Calculated properties

TaW2Ge3Si3 (Cm) by PBE → computed energy gap 0.00 eV
SrLi4CTe (R3m), under an applied pressure of 9 GPa by r2SCANh → computed energy gap 0.74 eV
ordered CdS0.25Se0.25Te0.5 (Pmm2) by HSE03 → computed energy gap 0.00 eV
Ba2HfO4 (I4/mmm) by PBE → computed energy gap 3.45 eV
ordered Rb0.5Li0.5Au (P4/mmm), under an applied pressure of 2 GPa by PW91 → computed energy gap 0.00 eV
Ta3CN2 (C2/m), [100] axis strained uniaxially by +0.5% by PBEsol → computed energy gap 0.00 eV
FeCoPdNi (Pmmm) by PW91 → computed energy gap 0.00 eV
GaB2N2P (P3m1), under an applied pressure of 16 GPa by GW (G0W0 from PBEsol) → computed energy gap 1.42 eV